Calculated properties

A Zn atom (with a share of the trapped electrons; neighbours O at 1.92, 1.99 and 2.04 Å; nearest metal Zn at 2.51 Å; 1.68 Å from the defect) at an O vacancy (charge 0; the missing O was bonded to 1 In, 1 Ga and 2 Zn; nearest metals Zn at 1.7 Å, In at 1.7 Å, Zn at 1.8 Å, Ga at 2.4 Å and Ga at 3.6 Å) in amorphous indium gallium zinc oxide with an atomic ratio of In:Ga:Zn = 1:4:1 was studied in r²SCAN (remark: a learned potential made the glass), where its gain ΔN_s in sphere-integrated s-state occupation, referenced to the same atom in the defect-free system equals 0.06.

The etch step (*Ge)(*GeH)2GeF + HF(g) + NH3(g) → (*GeH)2GeF2 + *GeH + NH3(g) (HF breaking the Ge-Ge back bond, with NH3 as the proton's relay) on Ge(110), with one H on each top Ge atom (1.36 nm² cell) was studied in r2SCAN+rVV10 (remark: the saddle covers only a later part of the step), where its ΔZPE‡ (relative to the adsorbed state) equals -0.12 eV and its zero-point energy difference, transition state minus isolated reactants equals 0.04 eV.

Within r2SCAN+rVV10, the etch step (*Si)SiI3 + HI(g) → *SiH + SiI4(g) (HI breaking the last Si-Si back bond; once the site has reacted with 2 HI) on H/Si(111) at a coverage of one H on every top-layer Si atom (1.15 nm² cell) (remark: may include the relief of strain in an etched pit; other bonds change too; the product probably lies well above its usual form) is found to have a ΔZPE of reaction (isolated reactants to isolated products) of 0.08 eV.

H3PO4-induced splitting of Si(OSiH3)(OH)2-OSiH3 (SiO2 model cluster) at its Si–O bond under aqueous conditions (no further explicit waters, etchant at 1 mol/L, an alternative to the lowest path found, associative path) was studied in ωB97M-V/C-PCM//B3LYP-D4 (remark: this method missed its lab check), where its largest free energy barrier at 25 °C measured from the reactants or any preceding minimum equals 81.2 kJ/mol.

Within PBEsol on HSE06 geometries, the Mg(Si)–Si(C) complex in 4H-SiC (No. 186) (4H polytype, charge +3, spin 1/2, on the quasi-cubic site of C and the quasi-cubic site of Si, about Cs symmetry, nucleus: Si with 4 C at 1.82 to 1.97 Å, 1 Mg at 2.39 Å and 3 Si at 2.45 to 2.49 Å, part of the defect, 4.29 Å from the atom with the most spin) is found to have a net spin within the atom's Voronoi cell of 0.001 electrons.

Within HSE, the In(Ga)–Li(Ga) complex in Ga1 N1 (charge -1, spin 1/2, about Cs symmetry, nucleus: Ga with 4 N at 1.88 to 1.97 Å, 3.85 Å from the atom with the most spin, mean of 2 alike) is found to have an e²qQ/h for ⁶⁹Ga of -20.2 MHz, an EFG asymmetry parameter η of 0.06, a net spin within the atom's Voronoi cell of -0.001 electrons, a PAW-sphere p spin population of the atom of -0.001 electrons and a d-projected spin magnetization within the atom's PAW sphere of 0.001 electrons.

An In atom (bonded to 5 O; 3.97 Å from the defect) at two interstitial H from a split H2 (charge 0; as one H on metal and a hydroxyl; the metals nearest to either H are Zn at 1.8 Å, In at 2.0 Å, Zn at 2.5 Å, In at 2.6 Å and In at 2.6 Å) in amorphous In-Zn oxide (In:Zn = 2:1) was studied in HSE06 on r2SCAN geometries (remark: such values missed their lab check, which had only other elements; a learned potential made the glass), where its C_Q (e²qQ/h) of ¹¹⁵In equals -100 MHz.

Within ωB97X-D3(BJ), the reactant complex of the gas-phase protolysis Ru(OH)F4 + H2O → Ru(OH)2F3 + HF (quartet) is found to have a r_H–F (bond formed during the reaction) of 2.56 angstrom and a Mayer bond order of the new H–F bond made by the reaction of 0.00.

Within r2SCAN+rVV10, rutile TiO2 with 1 La for Ti and 1 V for Ti in 16 formula units (lowest arrangement found, stress-free, space group P1) (remark: not checked against measurements; the rutile cell is partly reconstructed; the rutile cell can't hold a distortion that may lower it) is found to have a Δr_max(O) from the ideal site of 0.54 angstrom.

Within r²SCAN, H interstitial in amorphous In-Sn-Zn-O (In:Sn:Zn = 4:1:1) (charge -1, with H bonded to Zn at 1.64 Å, In at 1.95 Å, and 2.68 Å from the nearest O) (remark: a learned potential made the glass; this method's wavenumbers just missed their lab check) is found to have a highest hydrogen mode frequency, harmonic of 1637 1/cm and a QTAIM charge of H of -0.47 e.

Within rev-vdW-DF2, an ordered monolayer of the amine C10H6F17N (R-NH2 → RNH2*, R = 1H,1H,2H,2H-perfluorodecyl) on bare Pt(111) substrate (3.75 molecules per nm², 1 per cell) is found to have a total number of gauche linkages in the tails of 0 per cell, an average number of bonds anchoring the adsorbate to the surface of 1 per molecule and a d(N_mol–Pt_surf) of 2.18 angstrom.

The Cd(Ga) defect in Ga1 P1 was studied in r²SCAN, where its r_min(Cd–P), charge state q = 0 equals 2.47 angstrom, its off-centre displacement of the Cd atom at charge 0 equals 0.03 angstrom, its r_min(Cd–P), charge state q = -1 equals 2.48 angstrom and its off-centre displacement of the Cd atom at charge -1 equals 0.03 angstrom.

Within harmonic transition-state theory on optB88-vdW//rev-vdW-DF2, the loss of O from cyclo[CH(O)CHCHCHCHCH](a) to yield C6H6(a) + O(a) on Rh(100) (remark: the same calculation in rev-vdW-DF2 missed its lab check on barriers) is found to have a log10 k_fwd (s⁻¹) at 200 °C of 9.8, a log10 k_fwd (s⁻¹) at 300 °C of 10.4, a log10 k_fwd (s⁻¹) at 400 °C of 10.8 and a common logarithm of the rate constant of the back reaction in s⁻¹ per site, at 300 °C and unit coverages of -1.0.

A surface N atom (bonded to H and 2 Si, and to Al of the adsorbate; 0.8 Å below the adsorbate-free surface's top heavy atom) beside intact adsorbed AlMe3 on amorphous Si3N4 slab with 4.3 F/nm² and 4.3 NH/nm² on its surface (coverage 0.86 per nm²) was studied in HSE06 ΔSCF on r2SCAN+rVV10 geometries (remark: its lab check passed, but had no case like this; one small patch, and a learned potential made the glass; the surface is metastable, as it has a lower form), where its N 1s binding energy (referenced to the vacuum level of the adsorbate-free surface, calibrated to one measured line) equals 403.54 eV and its N 1s binding energy shift relative to the substrate peak equals 0.63 eV.

The reaction F(g) → F(surface) on F-adsorbed ZrN(100) (θ = 4.8 F/nm², initially adsorbate-free surface) (0.84 nm² cell) was studied in RPBE//r2SCAN+rVV10 (remark: not checked against measurements), where its average ΔE of reaction over the coverage range from zero to the present coverage equals -5.60 eV.

Within HSE, the W(C) defect in diamond (C) (charge -1, spin 1/2, about D2d symmetry, nucleus: C with 4 C at 1.52 to 1.54 Å, 5.06 Å from the atom with the most spin, mean of 4 alike) is found to have an A(¹³C) principal value (smallest in magnitude) of 3.21 MHz, a principal ¹³C hyperfine coupling constant of intermediate magnitude of 3.22 MHz, a largest-magnitude principal component of the carbon-13 HFC tensor of 3.66 MHz and a core contribution to A_iso(¹³C) of 0.05 MHz.

The Ga(Zr)–Ta(Zr) complex in baddeleyite (ZrO2) (charge +1, spin 1/2, about C1 symmetry, nucleus: Zr with 7 O at 2.04 to 2.27 Å, 2.27 Å from the atom with the most spin) was studied in DD-PBE0 on HSE06 geometries (remark: a lower, rearranged state exists; the isotropic part is numerically unsure by about 3 MHz; the isotropic part lacks core polarization), where its isotropic hyperfine parameter a for zirconium-91 equals 8.99 MHz.

The reaction BH3(g) + Cl* → BH2* + HCl(g) (exchange with a surface group; the two bonds swap partners) at a surface Sn atom next to Ge on Cl-covered Ge(001)-2×1 (2.56 nm² cell) was studied in r2SCAN+rVV10, where its interatomic distance of the newly created B-Sn bond in the reaction product equals 2.22 angstrom.

Within r2SCAN on HSE06 geometries, the F(O)–Va(O) complex in zircon-type ZrSiO4 (charge 0, spin 1/2, about Cs symmetry, nucleus: Zr with 7 O at 2.10 to 2.29 Å, 3.01 Å from the atom with the most spin) (remark: this charge is never the stable one) is found to have a net spin within the atom's Voronoi cell of 0.074 electrons.

Within RPBE-D3//r2SCAN+rVV10, Si2H6 on the rutile TiO2 (110) surface, bare (coverage 0.87 per nm², reacted: split into 2 × SiH3 (on O), 1 Si-Si bond opened) (remark: not checked against measurements; electrons probably enter the slab's conduction band, so it's sensitive to the cell and method; depends on the slab's thickness; other products may be lower) is found to have an E_ads for reactive adsorption from the gas phase (negative if exothermic) of -2.14 eV.

Within GGA-PBEsol, HfO2 + 12.5 at.% Y (cation basis), orthorhombic Pbca, antipolar, with 3.12% of O sites empty to balance the dopant charge (clamped to the polar phase's (001) plane at +2% biaxial strain, in its own lowest orientation, one quasi-random Hf28Y4O62 cell) (remark: not checked against measurements) is found to have an energy difference from the polar Pca2_1 film, E − E_film(Pca2_1) of -17.6 meV per formula unit.

The Se(As)–Va(Ga) complex in As1 Ga1 (charge -1, spin 1/2, about Cs symmetry, nucleus: As with 4 Ga at 2.45 to 2.49 Å, 4.17 Å from the atom with the most spin, mean of 2 alike) was studied in r2SCAN on HSE06 geometries (remark: probably depends on the cell's size; the isotropic part lacks core polarization; in a test radical the isotropic part was over 25% off the all-electron value), where its Fermi contact hyperfine constant of ⁷⁵As equals 24.4 MHz and its b(⁷⁵As) (anisotropic hf term, A∥ = a + 2b) equals 16.3 MHz.

Within r2SCAN+rVV10//rev-vdW-DF2, AlCl3* → AlCl2* + Cl* on the Al-terminated Al3Ta(110) surface with 8.6 CH3O/nm² preadsorbed (1.4 nm² cell) (remark: the same calculation in rev-vdW-DF2 missed its lab check on clean surfaces' barriers; the saddle has no imaginary mode on a rigid slab; the surface itself rearranges; counts from the reactant's rearranged layer; the top may be too high, as its layer is in a higher form than the reactant's; it binds differently on the clean surface) is found to have a coverage-induced shift of the transition-state energy from its clean-surface value, both relative to the gas phase of 2.58 eV.

Within r2SCAN on HSE06 geometries, the Al(Hf)–W(Hf) complex in Hf1 O4 Zr1 (No. 7) (polar orthorhombic phase, Hf and Zr in alternate (001) planes, charge -2, spin 3/2, about C1 symmetry, nucleus: Zr with 7 O at 2.05 to 2.29 Å, 3.42 Å from the atom with the most spin) (remark: not checked against measurements) is found to have a ⁹¹Zr nuclear quadrupole coupling constant (NQCC) of -16.7 MHz.